{"compound": "intermetallic Au3Ag8", "space_group": "C2/m", "system": "(100) surface plane, 8.7 Å slab", "method": "AM05", "remark": "doubtful: it includes the strain energy of another functional's geometry", "specific surface energy [J/m2]": 1.34}
{"compound": "titanium tin platinum selenide TiSnPt2Se8", "space_group": "P3m1", "system": "neutral Ti_Pt defect (site 1 of 2), relative to the pure elements, supercell of 36 atoms", "method": "optB88-vdW", "remark": "doubtful: it includes the strain energy of another functional's geometry", "ΔEf [eV]": -1.94}
{"compound": "intermetallic ZrRhAu", "space_group": "I4mm", "system": "(100) surface plane, 8.5 Å slab", "method": "PBEsol", "work function [eV]": 4.00}
{"compound": "titanium palladium silicide TiPdSi", "space_group": "Pnma", "system": "Pt_Pd defect, substituted fraction x = 1/8", "method": "GAM", "substitution energy E_sub [eV]": -0.53}
{"compound": "Bi2InO4F", "space_group": "C2/m", "system": "(010) surface, 8.5 Å film", "method": "r2SCAN", "calculated lowest direct bandgap [eV]": 2.096}
{"compound": "intermetallic ZrRu2Sn", "space_group": "P4/mmm", "system": "neutral Vac_Sn defect, 32-atom supercell", "method": "HSE06", "calculated energy gap between occupied and unoccupied states [eV]": 0.000}
{"compound": "intermetallic LaIn3Bi2", "space_group": "C2/c", "system": "(001) surface plane, 18.4 Å slab", "method": "optPBE-vdW", "work function [eV]": 4.08}
{"compound": "zirconium selenide Zr3Se", "system": "slab cut parallel to the (110) plane, roughly 8 Å in thickness, outermost Zr sites occupied by Hf", "method": "mTASK", "near-Fermi-level density of states (DOS, window half-width ≈ 0.2 eV) [states/eV per atom]": 0.880}